DFT-r2SCAN predicts that Sr2IrSn6 [Amm2, no. 38] has a ⟨q_Bader⟩(Sr) of 1.39 e, a ⟨q_Bader⟩(Ir) of -1.42 e and a ⟨q_Bader⟩(Sn) of -0.23 e.
DFT-r2SCAN gives Zr5FeRu4 [P4/mmm, no. 123] a ρλ along the worst axis of 42.8 ×10⁻¹⁶ Ω m².
r²SCAN+rVV10 gives C12H9GdN2O8 [Cc, no. 9] an elastic stiffness C44 of 15.9 GPa, an elastic stiffness C55 of 9.3 GPa, an elastic stiffness C66 of 19.3 GPa, an elastic stiffness C15 of -5.4 GPa, an elastic stiffness C25 of -1.8 GPa and an elastic stiffness C35 of 1.0 GPa.
DFT-r2SCAN predicts that TaNiAs2 [Pnma] has a wavelength of the reflectance dip of 410 nm and a reflectance R(λ_dip) of 42 %.